Nb3Co3GeSi2 [P-6] was studied in r²SCAN, where its net magnetic moment μ equals 0.23 μB/atom.

orthorhombic CoNiSn2 [Pmm2] (ε_[100] = +2.4%, uniaxial) was studied in r²SCAN, where its net magnetic moment μ equals 0.27 μB/atom.

tetragonal Ba2FeNbO6 [P4/mmm] was studied in r²SCAN (remark: not the ground state), where its net magnetic moment μ equals 0.48 μB/atom.

trigonal Fe4SiO7 [P3] was studied in PBE+U, where its net magnetic moment μ equals 0.08 μB/atom.

VNbSe4 [Cmmm] was studied in GGA-PBE, where its net magnetic moment μ equals 0.11 μB/atom.

Within GGA-PBEsol, trigonal Cu2CdHfO4 [P-3m1] is found to have a net magnetic moment μ of 0.00 μB/atom.

trigonal TaWCo [P3m1] was studied in GGA-PBEsol, where its net magnetic moment μ equals 0.26 μB/atom.

Within r²SCAN, Fe4TiGeO8 [I-4m2] is found to have a net magnetic moment μ of 0.00 μB/atom.

rhombohedral Bi2FeAlO6 [R3] (sheared by +6.75% between the [1-100] and [0001] axes) was studied in PBE+U, where its net magnetic moment μ equals 0.50 μB/atom.

Within r²SCAN, FePt3B4 [Cm] is found to have a net magnetic moment μ of 0.12 μB/atom.

Within GGA-PBEsol, cubic Mo4GaSe8 [F-43m] (-2.4% biaxial strain parallel to (110)) is found to have a net magnetic moment μ of 0.06 μB/atom.

tau-AlMn [P4/mmm] was studied in r2SCAN+rVV10, where its net magnetic moment μ equals 1.30 μB/atom.

CoCu [P63/mmc] was studied in LAK, where its net magnetic moment μ equals 0.91 μB/atom.

BaTi3O6 [P4/mmm] was studied in GGA-PBEsol, where its net magnetic moment μ equals 0.17 μB/atom.

Within r²SCAN, YCoAgB2 [I-4m2] is found to have a net magnetic moment μ of 0.24 μB/atom.

Within r²SCAN, L12 Fe3Ga [Pm-3m] is found to have a net magnetic moment μ of 1.82 μB/atom.